Simulation summary

WC run on L12 Pd3Ti (remark: doubtful) finished: mean density of states in a window of roughly ±0.2 eV centred on EF = 0.324 states/eV per atom
PBE run on GaNiRuTi in P4mm, (110) facet, thickness t = 4.3 Å finished: mean density of states in a window of roughly ±0.2 eV centred on EF = 0.755 states/eV per atom
revPBE run on rutile WO2 in P42/mnm, (100) surface, 10.0 Å film finished: mean density of states in a window of roughly ±0.2 eV centred on EF = 0.345 states/eV per atom
r2SCAN run on Al2AuCoIn2 in R-3m finished: mean density of states in a window of roughly ±0.2 eV centred on EF = 0.490 states/eV per atom
PBEsol run on C2ScTa in R-3m, (11-20) facet, thickness t = 4.8 Å finished: mean density of states in a window of roughly ±0.2 eV centred on EF = 0.500 states/eV per atom
AM05 run on L12 AgAu3 in Pm-3m, (111) facet, thickness t = 4.7 Å finished: mean density of states in a window of roughly ±0.2 eV centred on EF = 0.284 states/eV per atom
r²SCAN+rVV10 run on Ge3LaRh in I4mm, (100) facet, thickness t = 4.4 Å finished: mean density of states in a window of roughly ±0.2 eV centred on EF = 0.642 states/eV per atom
r2SCAN run on bcc elemental iron, (110) facet, thickness t = 5.9 Å finished: mean density of states in a window of roughly ±0.2 eV centred on EF = 1.060 states/eV per atom, spin polarization near the Fermi level = -74.65 %, maximum spin magnetic moment on a single atom = 2.965 μB
PBE run on FeNiB, (010) film, about 8 Å thick ({100} on the underlying tetragonal axes), with Mn for the outermost Fe finished: mean density of states in a window of roughly ±0.2 eV centred on EF = 0.564 states/eV per atom, spin polarization near the Fermi level = -43.77 %, maximum spin magnetic moment on a single atom = 3.938 μB
optB88-vdW run on Be2CoMn in Fm-3m, (110) facet, thickness t = 3.7 Å finished: mean density of states in a window of roughly ±0.2 eV centred on EF = 0.617 states/eV per atom, spin polarization near the Fermi level = -36.85 %, maximum spin magnetic moment on a single atom = 3.165 μB
LDA (VWN) run on cobalt diiodide in P-3m1 finished: mean density of states in a window of roughly ±0.2 eV centred on EF = 0.885 states/eV per atom, avg. Fermi velocity vF = 2.300 10⁵ m/s, spin polarization near the Fermi level = 86.93 %, maximum spin magnetic moment on a single atom = 0.871 μB
PBE run on CrSi6Ti2 in C222, (001) facet, thickness t = 6.4 Å (remark: doubtful) finished: mean density of states in a window of roughly ±0.2 eV centred on EF = 0.922 states/eV per atom
PBEsol run on L10 CuNi, (110) facet, thickness t = 10.5 Å (remark: doubtful) finished: mean density of states in a window of roughly ±0.2 eV centred on EF = 1.378 states/eV per atom
r2SCAN run on AgF6PdRb2 in I4/mmm, (100) facet, thickness t = 9.2 Å finished: mean density of states in a window of roughly ±0.2 eV centred on EF = 0.331 states/eV per atom
PBE+D3(BJ) run on lonsdaleite-type elemental tin finished: mean density of states in a window of roughly ±0.2 eV centred on EF = 0.044 states/eV per atom
PBEsol run on ordered WGe0.5Si1.5 in Amm2, (010) facet, thickness t = 11.5 Å finished: mean density of states in a window of roughly ±0.2 eV centred on EF = 0.566 states/eV per atom
PBE run on TiCu, (100) film, about 8 Å thick finished: mean density of states in a window of roughly ±0.2 eV centred on EF = 1.009 states/eV per atom
PBEsol run on HfMoN2 in Pnnm, (100) surface, 7.5 Å film finished: mean density of states in a window of roughly ±0.2 eV centred on EF = 0.701 states/eV per atom
LDA run on VSnS4 in P2/m, sheet, 1 layer finished: mean density of states in a window of roughly ±0.2 eV centred on EF = 0.438 states/eV per atom, spin polarization near the Fermi level = 44.03 %, maximum spin magnetic moment on a single atom = 0.788 μB
PW91 run on AuCu3-type YSn3 in Pm-3m, (111) surface, 10.7 Å film (remark: doubtful) finished: mean density of states in a window of roughly ±0.2 eV centred on EF = 0.461 states/eV per atom
r2SCAN run on CGe3 in P-6m2 finished: mean density of states in a window of roughly ±0.2 eV centred on EF = 0.200 states/eV per atom
r2SCAN run on Ni2Au3Al3 in P4mm, (110) surface, 9.2 Å film (remark: doubtful) finished: mean density of states in a window of roughly ±0.2 eV centred on EF = 0.410 states/eV per atom
PBE+D3(BJ) run on Hf2Se8TaZr in C2/m, 2D sheet, number of layers: 2 finished: mean density of states in a window of roughly ±0.2 eV centred on EF = 0.299 states/eV per atom
PBEsol run on titanium monoboride in Pnma, (001) facet, thickness t = 9.1 Å finished: mean density of states in a window of roughly ±0.2 eV centred on EF = 0.728 states/eV per atom
LDA run on CoFeNi in Imm2 (remark: doubtful) finished: mean density of states in a window of roughly ±0.2 eV centred on EF = 1.685 states/eV per atom, spin polarization near the Fermi level = -10.27 %
PBEsol run on alpha-trititanium pentaoxide, (001) facet, thickness t = 9.9 Å finished: mean density of states in a window of roughly ±0.2 eV centred on EF = 0.475 states/eV per atom, maximum spin magnetic moment on a single atom = 0.000 μB
PBE run on ordered NiGe0.5Si0.5 in Pmn2_1 finished: mean density of states in a window of roughly ±0.2 eV centred on EF = 0.276 states/eV per atom
r²SCAN+D3(BJ) run on LiMg2 in P6_3/mmc, (0001) facet, thickness t = 22.7 Å finished: mean density of states in a window of roughly ±0.2 eV centred on EF = 0.420 states/eV per atom
r2SCAN run on D023 TiAl3 in I4/mmm finished: mean density of states in a window of roughly ±0.2 eV centred on EF = 0.318 states/eV per atom
PBE run on AgSeTe2 in I4/mmm, (100) facet, thickness t = 8.8 Å finished: mean density of states in a window of roughly ±0.2 eV centred on EF = 0.513 states/eV per atom
vdW-DF-C09 run on Ga3P2Sb in P3m1 finished: mean density of states in a window of roughly ±0.2 eV centred on EF = 0.029 states/eV per atom
PBEsol run on AuLa in Cmcm finished: mean density of states in a window of roughly ±0.2 eV centred on EF = 0.722 states/eV per atom, avg. Fermi velocity vF = 4.400 10⁵ m/s